{"formula": "gaseous IrCl4⁺", "case": "singlet, cation of: iridium tetrachloride", "xc": "ωB97X-D3(BJ)", "Hirshfeld charge on the Ir atom [e]": 0.53, "Hirshfeld charge on each Cl atom [e]": 0.12}
{"formula": "gaseous Ir(OH)3⁻", "case": "doublet, anion of: trihydroxoiridium", "xc": "ωB97X-D3(BJ)", "Hirshfeld charge on the Ir atom [e]": 0.02, "least positive Hirshfeld charge on one hydroxo ligand [e]": -0.36, "most positive Hirshfeld charge on one hydroxo ligand [e]": -0.30, "Hirshfeld spin population on the Ir atom": 0.79, "lowest Hirshfeld spin population on one hydroxo ligand": -0.01, "highest Hirshfeld spin population on one hydroxo ligand": 0.11}
{"formula": "gaseous Ir(Me-amd)(CO)2", "case": "name: dicarbonyl(N,N'-dimethylacetamidinato)iridium", "xc": "ωB97X-D3(BJ)", "Hirshfeld charge on the Ir atom [e]": 0.06, "Hirshfeld charge on the N,N'-dimethylacetamidinato ligand [e]": -0.01, "Hirshfeld charge on each carbonyl ligand [e]": -0.03}
{"formula": "gaseous IrS", "case": "name: iridium monosulfide", "xc": "ωB97X-D3(BJ)", "Hirshfeld charge on the Ir atom [e]": 0.10, "Hirshfeld charge on the S atom [e]": -0.10, "Hirshfeld spin population on the Ir atom": 2.07, "Hirshfeld spin population on the S atom": 0.93}
{"formula": "gaseous Ir(thd)(CO)⁻", "case": "doublet, anion of: carbonyl(2,2,6,6-tetramethyl-3,5-heptanedionato)iridium", "xc": "ωB97X-D3(BJ)", "Hirshfeld charge on the Ir atom [e]": -0.16, "Hirshfeld charge on the 2,2,6,6-tetramethyl-3,5-heptanedionato ligand [e]": -0.50, "Hirshfeld charge on the carbonyl ligand [e]": -0.34, "Hirshfeld spin population on the Ir atom": 0.94, "Hirshfeld spin population on the 2,2,6,6-tetramethyl-3,5-heptanedionato ligand": 0.06, "Hirshfeld spin population on the carbonyl ligand": -0.01}
{"formula": "gaseous IrOBr4⁺", "case": "singlet, rearranged, cation of: tetrabromooxoiridium", "xc": "ωB97X-D3(BJ)", "Hirshfeld charge on the Ir atom [e]": 0.46, "Hirshfeld charge on the O atom [e]": -0.09, "least positive Hirshfeld charge on one Br atom [e]": 0.06, "most positive Hirshfeld charge on one Br atom [e]": 0.31}
{"formula": "gaseous IrOCl4⁺", "case": "singlet, rearranged, cation of: tetrachlorooxoiridium", "xc": "ωB97X-D3(BJ)", "Hirshfeld charge on the Ir atom [e]": 0.57, "Hirshfeld charge on the O atom [e]": -0.06, "least positive Hirshfeld charge on one Cl atom [e]": 0.02, "most positive Hirshfeld charge on one Cl atom [e]": 0.26}
{"formula": "gaseous IrCp(C2H4)2", "case": "name: (cyclopentadienyl)bis(ethylene)iridium", "xc": "ωB97X-D3(BJ)", "Hirshfeld charge on the Ir atom [e]": 0.20, "Hirshfeld charge on the cyclopentadienyl ligand [e]": 0.03, "least positive Hirshfeld charge on one ethylene ligand [e]": -0.12, "most positive Hirshfeld charge on one ethylene ligand [e]": -0.11}
{"formula": "gaseous Ir(EtCp)⁺", "case": "doublet, cation of: (ethylcyclopentadienyl)iridium", "xc": "ωB97X-D3(BJ)", "Hirshfeld charge on the Ir atom [e]": 0.44, "Hirshfeld charge on the ethylcyclopentadienyl ligand [e]": 0.56, "Hirshfeld spin population on the Ir atom": 0.76, "Hirshfeld spin population on the ethylcyclopentadienyl ligand": 0.24}
{"formula": "gaseous IrCp(CO)(NH3)", "case": "name: ammine(carbonyl)(cyclopentadienyl)iridium", "xc": "ωB97X-D3(BJ)", "Hirshfeld charge on the Ir atom [e]": -0.03, "Hirshfeld charge on the cyclopentadienyl ligand [e]": -0.09, "Hirshfeld charge on the carbonyl ligand [e]": -0.18, "Hirshfeld charge on the ammine ligand [e]": 0.29}
{"formula": "gaseous Ir(O)H⁻", "case": "doublet, anion of: hydridooxoiridium", "xc": "ωB97X-D3(BJ)", "Hirshfeld charge on the Ir atom [e]": -0.41, "Hirshfeld charge on the O atom [e]": -0.44, "Hirshfeld charge on the H atom [e]": -0.15, "Hirshfeld spin population on the Ir atom": 0.72, "Hirshfeld spin population on the O atom": 0.28, "Hirshfeld spin population on the H atom": 0.00}
{"formula": "gaseous Ir(Me-amd)(CO)", "case": "name: carbonyl(N,N'-dimethylacetamidinato)iridium", "xc": "ωB97X-D3(BJ)", "Hirshfeld charge on the Ir atom [e]": 0.06, "Hirshfeld charge on the N,N'-dimethylacetamidinato ligand [e]": 0.05, "Hirshfeld charge on the carbonyl ligand [e]": -0.10}